rutile GeO2 (P42/mnm) with W on 6.25% of the Ge sites (2.2×10²¹ cm⁻³), periodic array of neutral dopants, at the undoped r2SCAN lattice, site symmetry mmm, no spin-orbit coupling; HSE06 on r²SCAN geometries (remark: not checked against measurements; another form is close in energy, and other methods may prefer it); calculated mean energy of the lowest majority-spin W d level in the gap (above the valence band edge) 2.02 eV; calculated bottom of the lowest majority-spin W d level in the gap (above the valence band edge) 2.01 eV; calculated top of the lowest majority-spin W d level in the gap (above the valence band edge) 2.04 eV; filling of the lowest majority-spin W d level in the gap 100 %; share on W of the lowest majority-spin W d level in the gap 77 %